formula & space group & functional & result \\
\hline
Ta2CrFe & Cmcm & DFT (r2SCAN) & partial DOS of Ta 5d states at E$_F$ per eV and Ta atom 0.72; partial DOS of Cr 3d states at E$_F$ per eV and Cr atom 0.76; partial DOS of Fe 3d states at E$_F$ per eV and Fe atom 0.92 \\
Co$_2$IrNiSc$_4$ & R$\bar{3}$m, No. 166 & DFT (r2SCAN) & Ni quadrupolar coupling magnitude 0.209 MHz; highest zero-field quadrupole resonance frequency of the Ni nuclei 0.104 MHz \\